Computed values

optPBE-vdW gives a neutral zinc vacancy defect in CaAg₈Zn₄ [C2/m, #12] (26 atoms per supercell, pure elements as reference) (remark: doubtful: it includes the strain energy of another functional's geometry) a defect formation enthalpy ΔHf of 0.54 eV.
GGA-PBEsol predicts that a neutral native sulfur interstitial in Zn₇S₅Te₂ [Cm, #8] (28 atoms per supercell, pure elements as reference) (remark: doubtful: it relaxed to a cell whose proportions differ from the given one's by over 8%) has a defect formation enthalpy ΔHf of 1.68 eV.
MS1 gives a neutral Fe vacancy (site 2 of 4) in Hf3Fe8Ga [Cm] (36-atom cell, from the pure elements) (remark: doubtful: it includes the strain energy of another functional's geometry) a defect formation enthalpy ΔHf of 3.13 eV.
HSE06+D3(BJ) gives a neutral S vacancy (site 2 of 4) in TaTi2SnS8 [C2/m] (24-atom cell, from the pure elements) (remark: doubtful: it includes the strain energy of another functional's geometry) a defect formation enthalpy ΔHf of 3.29 eV.